Simulation summary

With r²SCAN + Landauer transport, we obtain for the L10 TiAl(101) / 7.2 O atoms per nm² / L10 TiAl(101) junction (stacking from bottom to top, close-packed rows parallel, leads aligned) (remark: this method missed its lab check on sharp joins of pure metals; an idealized interface; may not be converged; its magnetic state is unsure) a mean electron reflection probability (incident from the lower TiAl) of 61.2 % and a mean electron reflection probability (incident from the upper TiAl) of 61.5 %.